Simulation summary

α-cristobalite SiO₂(101) with a single-silanol density of 4.9 nm⁻², band of the Si-O stretch of O bonded to Ru and Si (mixed with the motion of the slab's own bonds; one mode per cell) at the reacting site after the step O-H* + Ru(EtCp)(dmpd) → O-Ru(dmpd)* + EtCpH (dmpd = 2,4-dimethylpentadienyl), supercell cross-section 1.6 nm² by rev-vdW-DF2 (remark: not checked against measurements; the product may have lower forms) -> infrared intensity I_⊥ (per cell, field perpendicular to the surface plane) 210 km/mol
Si(001)-(2×1) surface terminated with hydrogen except at the reaction site, band of the symmetric Ge-H stretch of GeH2 bonded to two Ge (one mode per cell) at the reacting site after the step Ge2H6(g) → Ge2H5* + H* (at the two atoms of one dimer (bare Ge and bare Ge)), supercell cross-section 2.4 nm² by r²SCAN+rVV10 (remark: not checked against measurements; the product may have lower forms) -> infrared intensity I_⊥ (per cell, field perpendicular to the surface plane) 21 km/mol